Simulation summary

| Compound | System | Theory | Remark | Result |
|---|---|---|---|---|
| bare RuAl(110) | Cl atom (bonded to W; one of 3 alike) of intact adsorbed WCl6, coverage 1.00 per nm² | r2SCAN ΔSCF on r2SCAN+rVV10 geometries | its lab check passed, but had no case like this; at best metastable, as a reacted form is lower; a charge-transfer final state, so the main line may lie higher | Cl 2p3/2 BE (vs. EF, one-point calibration to experiment) 197.92 eV |
| bare monoclinic HfO2(-111) | Cl atom (bonded to 2 Hf of the surface) of reacted SiCl4 (split into Cl3Si (on Hf and O) and Cl (on Hf)), coverage 0.76 per nm² | HSE06 ΔSCF on r2SCAN+rVV10 geometries | its lab check passed, but had no case like this; other products may be lower | Cl 2p3/2 core-electron binding energy (CEBE) from the adsorbate-free substrate's vacuum level on a scale anchored to one measured line 203.48 eV |
| bare AlN (101̄0) substrate | Cl atom (bonded to Al of the surface) of reacted BCl3 (split into BCl2 (on Al and N) and Cl (on Al)), surface coverage 1.08 nm⁻² | PBEsol ΔSCF on r2SCAN+rVV10 geometries | its lab check passed, but had no case like this; other products may be lower | Cl 2p3/2 core-electron binding energy (CEBE) from the adsorbate-free substrate's vacuum level on a scale anchored to one measured line 203.02 eV |
| (2×2)-O_hcp/Ru(0001) at θ_O = 0.25 | Cl atom (bonded to H, and to Ru of the surface; donating an H bond to O) of intact adsorbed HCl, surface coverage 0.99 nm⁻² | PBEsol ΔSCF on r2SCAN+rVV10 geometries | at best metastable, as a reacted form is lower | Cl 2p3/2 BE (vs. EF, one-point calibration to experiment) 200.26 eV |
| bare α-Al2O3(0001) | Cl atom (in Cl3Si; bonded to Si; one of 2 alike) of reacted SiCl4 (split into Cl3Si (on Al and O) and Cl (on Al)), coverage 0.73 per nm² | HSE06 ΔSCF on r2SCAN+rVV10 geometries | its lab check passed, but had no case like this; other products may be lower | Cl 2p3/2 core-electron binding energy (CEBE) from the adsorbate-free substrate's vacuum level on a scale anchored to one measured line 205.09 eV |
| bare Mo(110) | Cl atom (in ClTi; bonded to Ti, and to Mo of the surface) of the adsorbed product of the step TiCl2* → TiCl* + Cl* (earlier: TiCl4 dissociates at its bond to Cl, then the fragment gives Cl to the face), coverage 0.89 per nm² | PBEsol ΔSCF on r2SCAN+rVV10 geometries | its lab check passed, but had no case like this; the product may have lower forms | Cl 2p3/2 BE (vs. EF, one-point calibration to experiment) 198.94 eV |
| bare (100)-oriented silicon surface with asymmetric dimers in a primitive (2×2) pattern | Cl atom (in Cl2HSi; bonded to Si; one of 2 alike) of reacted SiHCl3 (split into Cl2HSi (on Si) and Cl (on Si)), surface coverage 0.85 nm⁻² | HSE06 ΔSCF on r2SCAN+rVV10 geometries | its lab check passed, but had no case like this; other products may be lower | Cl 2p3/2 core-electron binding energy (CEBE) from the adsorbate-free substrate's vacuum level on a scale anchored to one measured line 204.77 eV |
| clean Co(0001) surface | Cl atom (bonded to Si, and to Co of the surface) of intact adsorbed SiMe3Cl, surface coverage 1.19 nm⁻² | r2SCAN ΔSCF on r2SCAN+rVV10 geometries | its lab check passed, but had no case like this; at best metastable, as a reacted form is lower | Cl 2p3/2 BE (vs. EF, one-point calibration to experiment) 199.61 eV |
| amorphous InGaZnO₄ with a surface OH density of 6.9 nm⁻² | Cl atom (bonded to Zn; accepting 2 H bonds from O) of intact adsorbed ZnCl2, surface coverage 0.86 nm⁻² | HSE06 ΔSCF on r2SCAN+rVV10 geometries | its lab check passed, but had no case like this; one small patch, and a learned potential made the glass; the surface is metastable, as it has a lower form; a bond of the surface opens | Cl 2p3/2 core-electron binding energy (CEBE) from the adsorbate-free substrate's vacuum level on a scale anchored to one measured line 203.69 eV |
| SiO₂ (amorphous, dried, strained and exposed Si, free OH: 1.4/nm²) | Cl atom (in Cl3Hf; bonded to Hf; one of 3 alike) of reacted HfCl4 (split into Cl3Hf (on O) and Cl (on Si)), surface coverage 0.69 nm⁻² | r2SCAN ΔSCF on r2SCAN+rVV10 geometries | its lab check passed, but had no case like this; one small patch, and a learned potential made the glass; the surface is metastable, as it has a lower form; other products may be lower | Cl 2p3/2 core-electron binding energy (CEBE) from the adsorbate-free substrate's vacuum level on a scale anchored to one measured line 205.39 eV |
| bare Rh(111) | Cl atom (in AlCl2; bonded to Al) of reacted AlCl3 (split into AlCl2 (on Rh) and Cl (on Rh)), coverage 1.01 per nm² | r2SCAN ΔSCF on r2SCAN+rVV10 geometries | its lab check passed, but had no case like this; other products may be lower | Cl 2p3/2 BE (vs. EF, one-point calibration to experiment) 198.44 eV |
| (2×1)-reconstructed Si₀.₅Ge₀.₅(100) with each dimer atom capped by a single H | Cl atom (in ClMoO2; bonded to Mo) of the adsorbed product of the step Si-H* + MoO2Cl2 → Si-MoO2Cl* + HCl, surface coverage 0.82 nm⁻² | PBEsol ΔSCF on r2SCAN+rVV10 geometries | its lab check passed, but had no case like this; one random arrangement of the alloy; the product may have lower forms; less sure, as electrons probably drifted into a level that the hole pulls down | Cl 2p3/2 core-electron binding energy (CEBE) from the adsorbate-free substrate's vacuum level on a scale anchored to one measured line 203.75 eV |
| bare NiSi (010) substrate (Pnma axes, b < a, c) | Cl atom (in Cl3Ta; bonded to Ta) of reacted TaCl5 (split into Cl3Ta (on Ni and Si) and 2 × Cl (on Si)), surface coverage 0.89 nm⁻² | r2SCAN ΔSCF on r2SCAN+rVV10 geometries | its lab check passed, but had no case like this; the thin slab distorts; the surface is metastable, as it has a lower form; other products may be lower | Cl 2p3/2 BE (vs. EF, one-point calibration to experiment) 198.76 eV |
| bare W(110) | Cl atom (bonded to 3 W of the surface; one of 2 alike) of reacted AlCl3 (split into AlCl (on W) and 2 × Cl (on W)), coverage 0.88 per nm² | r2SCAN ΔSCF on r2SCAN+rVV10 geometries | its lab check passed, but had no case like this; other products may be lower | Cl 2p3/2 BE (vs. EF, one-point calibration to experiment) 199.61 eV |
| β-Si₃N₄(0001) surface with 6.0 NH₂ and 6.0 NH groups per nm² | Cl atom (in Cl2HSi; bonded to Si; one of 2 alike) of the adsorbed product of the step N-H* + SiHCl3 → N-SiHCl2* + HCl, surface coverage 0.67 nm⁻² | r2SCAN ΔSCF on r2SCAN+rVV10 geometries | its lab check passed, but had no case like this; the product may have lower forms | Cl 2p3/2 core-electron binding energy (CEBE) from the adsorbate-free substrate's vacuum level on a scale anchored to one measured line 204.24 eV |
| gaseous phosphoryl chloride (POCl3) | Cl atom (bonded to P; one of 3 alike), isolated gas-phase molecule | PBEsol ΔSCF on r2SCAN+rVV10 geometries | - | Cl 2p3/2 core-electron binding energy (CEBE) relative to vacuum after calibration to a single measured line 207.17 eV; EB(Cl 2p3/2) − EB(Cl 2p3/2, Cl bonded to H in HCl gas) -0.22 eV |
| clean CoSi₂(111) surface with Si–Co–Si trilayer termination | Cl atom (bonded to Si and Co of the surface) of reacted TiCl4 (split into Cl3Ti (on Co and Si) and Cl (on Co and Si)), surface coverage 0.91 nm⁻² | r2SCAN ΔSCF on r2SCAN+rVV10 geometries | its lab check passed, but had no case like this; other products may be lower | Cl 2p3/2 BE (vs. EF, one-point calibration to experiment) 198.92 eV |
| bare TiN (100) substrate | Cl atom (bonded to Ti of the surface; one of 2 alike) of the adsorbed product of the step HfCl3* → HfCl2* + Cl* (earlier: HfCl4 dissociates at its bond to Cl), surface coverage 0.86 nm⁻² | RPBE ΔSCF on r2SCAN+rVV10 geometries | its lab check passed, but had no case like this; the product may have lower forms | Cl 2p3/2 BE (vs. EF, one-point calibration to experiment) 197.93 eV |
| bare Cu₂O (111) substrate | Cl atom (bonded to Cu of the surface) of reacted HCl (split into Cl (on Cu) and H (on O)), surface coverage 0.81 nm⁻² | PBEsol ΔSCF on r2SCAN+rVV10 geometries | its lab check passed, but had no case like this; another termination may be more stable; the surface is metastable, as it has a lower form; includes a rearrangement of the slab; other products may be lower | Cl 2p3/2 core-electron binding energy (CEBE) from the adsorbate-free substrate's vacuum level on a scale anchored to one measured line 203.17 eV |
| clean Cu(111) surface | Cl atom (in C2H6ClSi; bonded to Si, and to Cu of the surface) of reacted SiMe2Cl2 (split into C2H6ClSi (on Cu) and Cl (on Cu)), surface coverage 1.14 nm⁻² | PBEsol ΔSCF on r2SCAN+rVV10 geometries | its lab check passed, but had no case like this; other products may be lower | Cl 2p3/2 BE (vs. EF, one-point calibration to experiment) 198.86 eV |
| gaseous chlorotrimethylsilane (SiMe3Cl) | Cl atom (bonded to Si), isolated molecule | HSE06 ΔSCF on r2SCAN+rVV10 geometries | - | Cl 2p3/2 core-electron binding energy (CEBE) relative to vacuum after calibration to a single measured line 205.30 eV; EB(Cl 2p3/2) − EB(Cl 2p3/2, Cl bonded to H in HCl gas) -2.09 eV |
| bare GaAs (110) substrate | Cl atom (bonded to Ga of the surface) of the adsorbed product of the step MoO2Cl2 → MoO2Cl* + Cl*, surface coverage 0.74 nm⁻² | r2SCAN ΔSCF on r2SCAN+rVV10 geometries | its lab check passed, but had no case like this; the product may have lower forms | Cl 2p3/2 core-electron binding energy (CEBE) from the adsorbate-free substrate's vacuum level on a scale anchored to one measured line 202.94 eV |